DFT results

Task: estimate the LAK result for half-Heusler LaPtBi [No. 216].
Answer: V/N 29.4 Å³ per atom

Q: What does AM05 give for CrNiSe2 [P-3m1]?
A: The electronic DOS in a window of about ±0.2 eV centered on the Fermi energy is 0.665 states/eV per atom, the average band velocity magnitude at EF is 3.312 10⁵ m/s, the spin polarization around the Fermi energy is 51.52 % and the maximum spin magnetic moment on a single atom is 2.655 Bohr magnetons.

Q: What does SevenNet-0 (machine-learned potential) give for Ba3SrZr2Hf2O12 [No. 107] (remark: without LO-TO splitting)?
A: The ω_max(Γ) is 797 cm-1.

Task: estimate the DFT (PBEsol) result for NaCl-type SnAs (remark: doubtful).
Answer: electronic DOS in a window of about ±0.2 eV centered on the Fermi energy 0.329 states/eV per atom

Task: estimate the DFT (PBEsol) result for Co4B3 [No. 15] (uniaxial [100] strain of +1%).
Answer: electronic DOS in a window of about ±0.4 eV centered on the Fermi energy 0.934 states/eV per atom, spin polarization around the Fermi energy -19.45 %, maximum spin magnetic moment on a single atom 0.256 Bohr magnetons, elastic strain energy 0.899 meV per atom and uniaxial stress (tension positive) 3.365 GPa

Q: What does LAK give for InGaAsSb [No. 156]?
A: The computed energy band gap is 0.00 eV.

Task: estimate the DFT (PBEsol) result for Na8IrPtO8 [P4/m] (+3.6% uniaxial strain along [110], other dimensions held).
Answer: elastic strain energy 4.170 meV per atom and uniaxial stress (tension positive) 2.773 GPa

Q: What does DFT (PBEsol) give for FePt [No. 44] (shear strain of +5.4% between the [100] and [010] directions)?
A: The mean NN distance is 2.598 Å, the shortest Pt–X distance (X in the first shell) is 2.598 Å and the longest Pt–neighbour distance in the first coordination sphere is 2.773 Å.

Task: estimate the SevenNet-0 (machine-learned potential) result for LiTlF4 [No. 166].
Answer: V/N 12.8 Å³ per atom

Task: estimate the revTPSS result for TaNb3N4 [R-3m].
Answer: V/N 10.7 Å³ per atom

Q: What does r2SCAN meta-GGA give for Sr2NbSnO6 [P4/mmm]?
A: The electronic DOS in a window of about ±0.2 eV centered on the Fermi energy is 0.338 states/eV per atom.

Q: What does CHGNet 0.3.0 (machine-learned potential) give for MgZnTe2 [R-3m]?
A: The V/N is 25.5 Å³ per atom.

Task: estimate the r2SCAN meta-GGA result for Y2In3AlN6 [No. 38].
Answer: average electron effective mass 0.15 m_0

Task: estimate the r2SCAN meta-GGA result for Ge3Sn [No. 156].
Answer: volumetric mass density 5.412 g/cm³, mean NN distance 2.515 Å, a 4.162 Å, lattice constant c 6.885 Å and Sn-site bond length averaged over the 4 nearest neighbours 2.610 Å

Q: What does PET-MAD-S 1.6+D3(BJ) (machine-learned potential) give for gamma-Si3N4?
A: The energy relative to the P63/m phase is 128.9 meV per atom.

Q: What does DFT (PBE) give for a sheet of TaVNb2S8 (-2.4% biaxial strain in its plane)?
A: The workfunction is 5.36 eV.

Q: What does EAM (force field) give for Fe2Co3Ni [No. 8]?
A: The bulk modulus B is 172 GPa.

Q: What does DFT (PBE) give for chalcopyrite ZnSiAs2?
A: The harmonic mean of the directional hole effective masses is 0.130 m_0.

Task: estimate the PET-MAD-S 1.6 (machine-learned potential) result for CsGeClI2 [No. 25].
Answer: V/N 41.0 Å³ per atom

Task: estimate the DFT (PBEsol) result for Y2HfTiO7 [Cm] (+0.5% biaxial strain in the (100) plane).
Answer: harmonic mean of the directional hole effective masses 1.496 m_0, elastic strain energy 0.197 meV per atom and average in-plane stress (σxx + σyy)/2 (tensile > 0) 0.586 GPa

Q: What does mBJ give for Ti5SiN8 [No. 216] (under biaxial strain of -1% in the (001) plane)?
A: The average electron effective mass is 0.43 m_0.

Q: What does HSE06@PBE give for a 2D sheet of WS2 (strained +1% along both in-plane axes)?
A: The computed direct band gap is 2.184 eV.

Q: What does DFT (PBEsol) give for a 2D sheet of C (uniaxial strain of +4.8% in the sheet plane, transverse to the shortest primitive vector, no Poisson relaxation)?
A: The softest optical mode frequency at q = 0 (negative if unstable) is 873.8 cm-1.

Q: What does DFT (PBE) give for V2H [No. 141] (under biaxial strain of +2% in the (100) plane)?
A: The V/N is 9.9 Å³ per atom.

Task: estimate the HSE06@PBE result for hexagonal GeSb4Te7 (under biaxial strain of -1.6% in the (0001) plane) (remark: doubtful: the step to a band edge, which was taken from another method's bands, may not hold here).
Answer: computed direct band gap 0.384 eV

Q: What does r2SCAN meta-GGA give for anatase TiO2 [I41/amd] (+1.6% biaxial strain in the (100) plane, other dimensions held)?
A: The mean NN distance is 1.953 Å, the shortest O–X distance (X in the first shell) is 1.945 Å and the longest O–neighbour distance in the first coordination sphere is 2.021 Å.

Task: estimate the DFT (PBEsol) result for Cd3ZnS4 [No. 215] (cell parameters taken from Cd3ZnSe4).
Answer: bulk modulus B 33 GPa

Q: What does DFT (PBEsol) give for LiBiPb2O6 [No. 146] (under biaxial strain of -0.5% in the (0001) plane)?
A: The V/N is 13.9 Å³ per atom.

Q: What does DFT-LDA give for BaPb3 [No. 166] (uniaxial [0001] strain of -2%)?
A: The electronic DOS in a window of about ±0.4 eV centered on the Fermi energy is 0.476 states/eV per atom, the elastic strain energy is 2.814 meV per atom and the uniaxial stress (tension positive) is -1.390 GPa.

Q: What does r2SCAN meta-GGA give for KLaZr2O6 [No. 121] (under biaxial strain of -2.4% in the (001) plane)?
A: The average electron effective mass is 1.20 m_0.

Task: estimate the HSE06@PBE result for InGaSSe [No. 156].
Answer: computed energy band gap 1.39 eV

Task: estimate the DFT-LDA result for Hf2CoRu3Si4 [No. 21].
Answer: computed energy band gap 0.00 eV